First-principles data

| formula | method | remark | result |
|---|---|---|---|
| cubic Co2MnSi(110)/tetragonal Si3Ge(112) [diamond structure (110)] | r²SCAN+rVV10 with HSE06 band edges | this method failed a lab check: a barrier's change between two metals on one substrate | Schottky barrier height for electrons 0.35 eV; Schottky barrier height for holes 0.47 eV |
| Cr3Ge in contact with Ga2AsSb(110) | r²SCAN with HSE06 band edges | this method failed its lab check | Schottky barrier height for electrons 0.15 eV; Schottky barrier height for holes 0.27 eV |
| Ti in contact with c-BN(110) | r²SCAN with HSE06 band edges | this method failed its lab check | Schottky barrier height for electrons 3.36 eV; Schottky barrier height for holes 2.42 eV |
| cubic Bi2Ir2O7(100)/tetragonal CaHCl(001) | r²SCAN+rVV10 with HSE06 band edges | this method failed a lab check: a barrier's change between two metals on one substrate | Schottky barrier height for electrons 2.71 eV; Schottky barrier height for holes 2.22 eV |
| hexagonal FeSn(0001)/hexagonal GaN(10-10) | r²SCAN+rVV10 with HSE06 band edges | this method failed a lab check: a barrier's change between two metals on one substrate | Schottky barrier height for electrons 1.28 eV; Schottky barrier height for holes 1.91 eV |
| Y2C on H-terminated diamond(110) | r²SCAN with HSE06 band edges | this method failed its lab check | Schottky barrier height for electrons 2.90 eV; Schottky barrier height for holes 2.40 eV |
| cubic PtSn2(110)/tetragonal SnO2(100) | r²SCAN+rVV10 with HSE06 band edges | this method failed a lab check: a barrier's change between two metals on one substrate | Schottky barrier height for electrons 0.04 eV; Schottky barrier height for holes 2.82 eV |
| Ti in contact with O-terminated diamond(110) | r²SCAN with HSE06 band edges | this method failed its lab check | Schottky barrier height for electrons 3.38 eV; Schottky barrier height for holes 1.92 eV |
| P4/mmm FeNi(101) on P-3m1 Ge2Sb2Te5(0001) | r²SCAN+rVV10 with HSE06 band edges | this method failed a lab check: a barrier's change between two metals on one substrate | Schottky barrier height for electrons -0.09 eV; Schottky barrier height for holes 0.42 eV |
| Sb(0001) in contact with C(110) (diamond structure) | r²SCAN+rVV10 with HSE06 band edges | - | Schottky barrier height for electrons 3.96 eV |
| 1L-h-BN/Rh(100) | r²SCAN+rVV10 with HSE06 band edges | - | Schottky barrier height for electrons 2.671 eV; Schottky barrier height for holes 2.95 eV |
| orthorhombic Pd3B(001)/SiC(110) [F-43m] | r²SCAN+rVV10 with HSE06 band edges | this method failed a lab check: a barrier's change between two metals on one substrate | Schottky barrier height for electrons 0.75 eV; Schottky barrier height for holes 1.47 eV |
| TaMoN in contact with SiGe(100) | r²SCAN with HSE06 band edges | this method failed its lab check | Schottky barrier height for electrons 0.77 eV; Schottky barrier height for holes 0.27 eV |
| Y2In on Ge(001) | r²SCAN with HSE06 band edges | this method failed its lab check | Schottky barrier height for electrons 0.24 eV; Schottky barrier height for holes 0.41 eV |
| P63/mmc Ti2AlN(10-10) on F-43m AlSb(110) | r²SCAN+rVV10 with HSE06 band edges | this method failed a lab check: a barrier's change between two metals on one substrate | Schottky barrier height for electrons 1.00 eV; Schottky barrier height for holes 0.55 eV |
| Ca5Si3 in contact with Si(100), with interfacial C | r²SCAN with HSE06 band edges | this method failed its lab check | Schottky barrier height for electrons 0.91 eV; Schottky barrier height for holes 0.21 eV |
| ErBi in contact with c-BN(110) | r²SCAN with HSE06 band edges | this method failed its lab check; 4f levels left out | Schottky barrier height for electrons 2.35 eV; Schottky barrier height for holes 3.44 eV |
| Yb3Si5 in contact with Ga2AsP(001) | r²SCAN with HSE06 band edges | this method failed a lab check: a barrier's change between two contacts on one III–V crystal; this method failed a lab check: a barrier's change between two nitrides or other such compounds on Si or Ge | Schottky barrier height for electrons 0.70 eV; Schottky barrier height for holes 1.10 eV |
| hexagonal Nb2AlC(0001)/SiO2(001) [I-42d] | r²SCAN+rVV10 with HSE06 band edges | this method failed a lab check: a barrier's change between two metals on one substrate | Schottky barrier height for electrons 3.11 eV; Schottky barrier height for holes 4.72 eV |
| CoSn2 on Ge(001) | r²SCAN with HSE06 band edges | this method failed its lab check | Schottky barrier height for electrons 0.65 eV; Schottky barrier height for holes 0.00 eV |
| Sc3CoC4 in contact with InAlAs2(110) | r²SCAN with HSE06 band edges | this method failed its lab check | Schottky barrier height for electrons 0.51 eV; Schottky barrier height for holes 0.85 eV |
| orthorhombic Cu3Sn(001)/tetragonal AuBr(001) | r²SCAN+rVV10 with HSE06 band edges | this method failed a lab check: a barrier's change between two metals on one substrate | Schottky barrier height for electrons 1.25 eV; Schottky barrier height for holes 1.25 eV |
| TiCr2 in contact with α-Ga2O3(0001) | r²SCAN with HSE06 band edges | this method failed its lab check | Schottky barrier height for electrons 0.21 eV; Schottky barrier height for holes 4.42 eV |
| Fm-3m Pd(100) on I4mm BaSrTi2O6(110) [perovskite (100)] | r²SCAN+rVV10 with HSE06 band edges | this method failed a lab check: a barrier's change between two metals on one substrate | Schottky barrier height for electrons 0.53 eV; Schottky barrier height for holes 2.78 eV |